When Hf1 Mg2 O6 Ti1 (P4/mmm) is calculated with GGA-PBEsol, the bulk modulus B0 is 186 GPa.
When TaNbC2 (P-6) is calculated with PET-OMat-S (machine-learned potential) (remark: doubtful: the cell's symmetry or starting geometry may have kept it from a lower structure), the bulk modulus B0 is 252 GPa.
When Al5P3As2 (R3m) is calculated with PET-OMAD-S+D3(BJ) (machine-learned potential), the bulk modulus B0 is 81 GPa.
When Ge1 Si3 W2 (Amm2) is calculated with GGA-PBE, the bulk modulus B0 is 206 GPa.
When fcc gold is calculated with GGA-PBEsol, the bulk modulus B0 is 175 GPa. Experiment gives it a bulk modulus of 171.7 GPa (298 K, adiabatic, from single-crystal constants).
When Cd3 S1 Se1 Te1 (P3m1) is calculated with GGA-PBEsol, the bulk modulus B0 is 49 GPa.
We ran PET-OMat-S (machine-learned potential) on Hf3 Mo1 N4 (Pmn2₁) and found that its bulk modulus B0 is 268 GPa.
We ran PET-OMAD-S (machine-learned potential) on Al1 As3 B4 Sb2 (Imm2) and found that its bulk modulus B0 is 100 GPa.
We ran GGA-PBE on As4 Ga7 Sb3 (R3) and found that its bulk modulus B0 is 52 GPa.
We ran GGA-PBEsol on CdMgZn2O4 (Pm) and found that its bulk modulus B0 is 126 GPa.
When Al4 Ti1 W1 (Amm2) is calculated with PET-OMat-S (machine-learned potential), the bulk modulus B0 is 124 GPa.
When Ni2GeSi (Pmn21) is calculated with MACE-MPA-0 (machine-learned potential), the bulk modulus B0 is 148 GPa.
When In4Ga2As3P3 (P1) is calculated with MACE-MPA-0 (machine-learned potential), the bulk modulus B0 is 62 GPa.
We ran PET-OMAD-S (machine-learned potential) on N4 Nb1 Ti3 (Cmmm) and found that its bulk modulus B0 is 267 GPa.
We ran GGA-PBEsol on wurtzite GaN (P63mc) and found that its bulk modulus B0 is 189 GPa. When it is measured, the bulk modulus is 210 GPa (wurtzite, 300 K, adiabatic, from the measured elastic constants).
We ran PET-MAD-S 1.6 (machine-learned potential) on C5 Hf6 (C2/m) and found that its bulk modulus B0 is 183 GPa.
When C2 Nb1 W1 (P4/mmm) is calculated with PET-MAD-S 1.6 (machine-learned potential), the bulk modulus B0 is 292 GPa.
We ran MACE-MPA-0 (machine-learned potential) on VW2Ge6 (C2/m) and found that its bulk modulus B0 is 152 GPa.
When Li1 P1 Se3 Te1 Zn1 (P1) is calculated with PET-OMAD-S (machine-learned potential), the bulk modulus B0 is 23 GPa.
We ran PBE+D3(BJ) on Nb1 S4 Se4 Ta1 W2 (P6̄m2) and found that its bulk modulus B0 is 58 GPa.
When Cd10 S1 Se1 Te8 (Cm) is calculated with Stillinger-Weber (force field), the bulk modulus B0 is 45 GPa.
We ran GFN1-xTB (tight binding) on Bi4 Se3 Te3 (R3̄m) and found that its bulk modulus B0 is 41 GPa.
When Al1 As3 In5 P3 (Cm) is calculated with PET-OMat-S (machine-learned potential), the bulk modulus B0 is 56 GPa.
When Os3 P8 Ru1 (C2/m) is calculated with GGA-PBEsol, the bulk modulus B0 is 222 GPa.
When Al1 Ga2 O6 Sc1 (R3) is calculated with MACE-MPA-0 (machine-learned potential), the bulk modulus B0 is 188 GPa.
When Nb1 P2 Ta1 (Cm) is calculated with PET-OMat-S (machine-learned potential), the bulk modulus B0 is 196 GPa.
When In4Al2PAs5 (Cm) is calculated with SevenNet-l3i5 (machine-learned potential), the bulk modulus B0 is 56 GPa.
We ran GGA-PBEsol on Ga1 In1 Sb2 (P3m1) and found that its bulk modulus B0 is 46 GPa.
When Na9 P2 Sb1 (Immm) is calculated with revPBE+D3, the bulk modulus B0 is 20 GPa.
When In₂Te₅ (diindium pentatelluride) (I4/m) is calculated with PBE+D3(BJ), the bulk modulus B0 is 23 GPa.
When In3Ga3Al2P8 (C2) is calculated with PET-OMat-S (machine-learned potential), the bulk modulus B0 is 71 GPa.
When C1 Mo1 Si1 W1 (P31m) is calculated with SevenNet-0 (machine-learned potential), the bulk modulus B0 is 245 GPa.